* α-cristobalite SiO2(101) with 4.9 single silanols per nm², reaction O-H* + O-Sn(NMe2)3* → (O)2Sn(NMe2)2* + HNMe2 (later ligand exchange; following O-H* + Sn(NMe2)4 → O-Sn(NMe2)3* + HNMe2; the grafted Sn is bonded to one O of the surface), 1.63 nm² cell: r2SCAN+rVV10 highest occupied level of the slab (before the step, relative to vacuum) -5.10 eV, lowest unoccupied level of the slab (before the step, relative to vacuum) -1.63 eV, highest occupied level of the slab (after the step, with any gaseous product gone, relative to vacuum) -5.47 eV, lowest unoccupied level of the slab (after the step, with any gaseous product gone, relative to vacuum) -2.11 eV